First-principles data

We ran DFT (r2SCAN) on phosphorus substituting for oxygen (next to 2 Ca and 2 Sn) in perovskite calcium tin oxide (1 in 24) and found that its substitution energy is 7.03 eV.
We ran DFT-PBEsol on ruthenium substituting for zirconium in Zr$_{2}$Al$_{4}$C$_{5}$ [No. 166] (1 in 8) and found that its density of states within about 0.4 eV of the Fermi level is 0.221 states/eV per atom.
When niobium substituting for tellurium (6-fold site) in β-arsenic(III) telluride (1 in 21) is calculated with rMS-RPBEl, the computed gap between filled and empty levels is 0.000 eV.
When Cu$_{3}$Sr$_{2}$BaAs$_{3}$ [No. 155] is calculated with MS2, the density of states within about 0.4 eV of the Fermi level is 0.235 states/eV per atom.
When Al$_{5}$Ni$_{2}$Co$_{2}$Ru [No. 38] is calculated with DFT-PBEsol, the computed band gap is 0.00 eV.
When PbHgMgSiP$_{4}$ [No. 82] is calculated with DFT-PBEsol, the bulk modulus is 66 GPa.
When the (010) surface of BaIrP [Cmce] (7.7 Å film) is calculated with DFT (r2SCAN), the mean distance to the nearest neighbour is 2.562 Å, the distance between the film's outermost nuclei is 6.462 Å and the shortest distance between two atoms is 2.163 Å.
We ran vdW-DF3-opt2 on the (311) facet of calcium difluoride (CaF$_{2}$) [No. 225] (6.5 Å film) and found that its ionization energy is 8.34 eV. In the lab, CaF2 (Fm-3m) shows an ionisation energy of 11.96 eV (printed as work function, counted from valence band top).